DFT results

Crystal  Symmetry  System  Method  Remark  Result  lab value
monoclinic H₂K₂Mn₃O₁₀V₂  C2/m  -  r²SCAN+U  -  theoretical band gap 2.3 eV  -
orthorhombic ordered Mg₀.₅Zn₀.₅Se  Pna2₁  free holes  HSE06+SOC  -  Seebeck coefficient at 600 K (doping 1e+18 per cm³) 637 μV/K; Seebeck coefficient at 600 K (doping 1e+19 per cm³) 439 μV/K; Seebeck coefficient at 600 K (doping 1e+20 per cm³) 246 μV/K; Seebeck coefficient at 600 K (doping 1e+21 per cm³) 89 μV/K  -
monoclinic sodium yttrium pyrophosphate  P2₁  -  r²SCAN  signs depend on the cell's orientation  piezoelectric strain coefficient (d34) 0.2 pC/N; piezoelectric strain coefficient (d36) 3.3 pC/N  -
rhombohedral aluminum monoxycarbide  R-3m  -  r²SCAN  -  isochoric specific heat at 298 K 0.802 J/(g K)  -
ZnMn2GeO6  R3  at 600 K  r²SCAN+U  -  lattice thermal conductivity 3.3 W/(m K); isotopically pure lattice thermal conductivity 3.3 W/(m K); lattice thermal conductivity in 100 nm grains 2.6 W/(m K); lattice thermal diffusivity 0.87 mm²/s; isochoric heat capacity 3.77 MJ/(m³ K); heat capacity weighted anharmonic linewidth percent of frequency 4.1  -
monoclinic S₃Tl₂Zr  P2₁/m  -  HSE06+SOC  -  undoped Seebeck coefficient (900 K) 196 μV/K  -
Zr2RuPdBi2  I-42d  -  r²SCAN  -  elastic constant (C11) 195 GPa; elastic constant (C12) 90.6 GPa; elastic constant (C13) 90.9 GPa; elastic constant (C33) 200 GPa; elastic constant (C44) 52.4 GPa; elastic constant (C66) 49.5 GPa  -
HfCoAs  Pnma  -  r²SCAN  -  rms displacement along one axis at 298 K (Hf) 0.060 Å; rms displacement along one axis at 298 K (Co) 0.069 Å; rms displacement along one axis at 298 K (As) 0.061 Å  -
orthorhombic BaMgPSbSr  Cmc2₁  -  r²SCAN+rVV10 and r²SCAN  -  elastic constant (C44) 16.6 GPa; elastic constant (C55) 33.5 GPa; elastic constant (C66) 34.6 GPa  -
tetragonal AlCu₂GaS₄  I-4  -  r²SCAN  -  electronic permittivity 6.65; ionic permittivity 2.11; refractive index 2.58; birefringence 0.013; reflectance below the gap 0.195; electronic polarisability 23.0 Å³ per formula unit  -
monoclinic CuGaSeTe  Cc  at 600 K  r²SCAN+rVV10  -  frequency below which heat is carried in 100 nm grains (50%) 45 cm-1; frequency below which heat is carried in 100 nm grains (90%) 97 cm-1  -
tetragonal GaMg  I4₁/a  -  r²SCAN  -  plasma energy 5.0 eV; root mean square Fermi speed 0.79 ×10⁶ m/s; states of both spins at Fermi level 0.29 per eV per atom; electron phonon coupling lambda 0.51; transport electron phonon coupling 0.51; phonon energy below which half of the transport coupling lies 12 meV  -
monoclinic lithium triniobate  C2/c  free holes  HSE06+SOC  -  Seebeck coefficient at 300 K (doping 1e+18 per cm³) 641 μV/K; Seebeck coefficient at 300 K (doping 1e+19 per cm³) 443 μV/K; Seebeck coefficient at 300 K (doping 1e+20 per cm³) 252 μV/K; Seebeck coefficient at 300 K (doping 1e+21 per cm³) 109 μV/K  -
ZnInAsSe  R3m  -  r²SCAN+rVV10 and r²SCAN  -  strongest infrared line 168 cm-1; strongest infrared line's intensity 269 km/mol; total infrared intensity 777 km/mol; highest polar longitudinal frequency 254 cm-1  -
monoclinic Ge₂MgO₆Sr  C2/c  -  r²SCAN  -  static permittivity 9  -
2H-strontium nickelate  -  Ni 2p3/2 level  HSE06  -  binding energy from the valence band top 852.98 eV  -
monoclinic P₄Si₂Sr₃  C2/c  free holes  r²SCAN+SOC  The undoped crystal's own electrons and holes change the coefficient by 10 μV/K or more up to 10¹⁸ per cm³ at 900 K, and the second set's often at heavier doping and lower temperature too. Those values hang on the gap, and on giving electrons and holes the same relaxation time. r2SCAN usually makes a gap too narrow. HSE06 gives these bands a gap of 1.56 eV  Seebeck coefficient at 600 K (doping 1e+18 per cm³) 680 μV/K; Seebeck coefficient at 600 K (doping 1e+19 per cm³) 482 μV/K; Seebeck coefficient at 600 K (doping 1e+20 per cm³) 285 μV/K; Seebeck coefficient at 600 K (doping 1e+21 per cm³) 101 μV/K  -
TaVO5  Pnma  electrons  HSE06+SOC  -  highest power factor over relaxation time (with a coefficient of at least 100 microvolt per K, 300 K) 4.2 ×10¹⁰ W/(m K² s)  -
tetragonal AuBaSn₃  I4mm  -  r²SCAN  -  mean on site force constant (Ba) 39 N/m; mean on site force constant (Au) 78 N/m; mean on site force constant (Sn) 88 N/m  -
ZnSc2O4  Fd-3m  electrons  r²SCAN+SOC  -  Seebeck coefficient at 300 K (doping 1e+18 per cm³) -399 μV/K; Seebeck coefficient at 300 K (doping 1e+19 per cm³) -209 μV/K; Seebeck coefficient at 300 K (doping 1e+20 per cm³) -67 μV/K  -
CaBi2F12  P-1  -  r²SCAN+rVV10  -  energy above hull 0.0 meV/atom; cohesive energy 3.68 eV/atom; density 5.17 g/cm³; formation energy with spin-orbit coupling -2.413 eV/atom  -
ilmenite-type NiMnO3  R-3  -  r²SCAN+U  -  magnetisation 0.25 T  saturation magnetisation = 0.126 T (ilmenite, 298 K)
tetragonal AgGaS₄Sn  I-4  at 300 K  r²SCAN+rVV10  -  lattice thermal conductivity 2.6 W/(m K); isotopically pure lattice thermal conductivity 2.6 W/(m K); lattice thermal conductivity in 100 nm grains 1.6 W/(m K); lattice thermal diffusivity 1.6 mm²/s; isochoric heat capacity 1.59 MJ/(m³ K); heat capacity weighted anharmonic linewidth percent of frequency 1.5  -
Ba3Pb2(BO3)3Cl  C2221  -  r²SCAN  -  elastic constant (C11) 90.5 GPa; elastic constant (C12) 33.0 GPa; elastic constant (C13) 46.0 GPa; elastic constant (C22) 72.3 GPa; elastic constant (C23) 45.4 GPa; elastic constant (C33) 85.8 GPa  -
tetragonal F₂Fe₂OS₂Sr₂  I4/mmm  at 300 K  r²SCAN  -  lattice thermal conductivity within one 100 nm grain (a) 2.8 W/(m K); lattice thermal conductivity within one 100 nm grain (b) 2.8 W/(m K); lattice thermal conductivity within one 100 nm grain (c) 1.1 W/(m K)  -
tetragonal ClLaTe  P4/nmm  conduction electrons  HSE06+SOC  -  Seebeck coefficient at 900 K (doping 1e+18 per cm³) -487 μV/K; Seebeck coefficient at 900 K (doping 1e+19 per cm³) -323 μV/K; Seebeck coefficient at 900 K (doping 1e+20 per cm³) -143 μV/K  -
orthorhombic BaS₃Sn  Pnma  at 300 K  r²SCAN+rVV10  -  median free path (heat carriers) 34 nm; median speed (heat carriers) 2.3 km/s; median lifetime (heat carriers) 15 ps  -
tetragonal FeHf₂PdSb₂  I-42d  conduction electrons  r²SCAN+SOC  The undoped crystal's own electrons and holes change the coefficient by 10 μV/K or more up to 10¹⁹ per cm³ at 900 K, and the second set's often at heavier doping and lower temperature too. Those values hang on the gap, and on giving electrons and holes the same relaxation time. HSE06 gives these bands a gap of 1.20 eV  highest power factor over relaxation time (with a coefficient of at least 100 microvolt per K, 300 K) 7.7 ×10¹⁰ W/(m K² s)  -
orthorhombic bismuth selenochloride  Pnma  at 300 K  r²SCAN+rVV10  -  lattice thermal conductivity within one 100 nm grain (a) 0.68 W/(m K); lattice thermal conductivity within one 100 nm grain (b) 2.0 W/(m K); lattice thermal conductivity within one 100 nm grain (c) 0.49 W/(m K)  -
cubic AlOSc₃  Pm-3m  -  r²SCAN  -  superconducting temperature at other mu star (0.10) 1.2 K; superconducting temperature at other mu star (0.16) 0.18 K  -
hexagonal CuDyPb  P6₃mc  -  HSE06  -  undoped conductivity over relaxation time (300 K) 100 ×10¹⁸ per Ω m s; undoped conductivity over relaxation time (600 K) 100 ×10¹⁸ per Ω m s; undoped conductivity over relaxation time (900 K) 100 ×10¹⁸ per Ω m s  -
KNa2BO3  Pmmn  -  r²SCAN  -  rms displacement at 298 K (K, a) 0.129 Å; rms displacement at 298 K (K, b) 0.153 Å; rms displacement at 298 K (K, c) 0.126 Å; rms displacement at 298 K (Na, a) 0.111 Å; rms displacement at 298 K (Na, b) 0.120 Å; rms displacement at 298 K (Na, c) 0.111 Å  -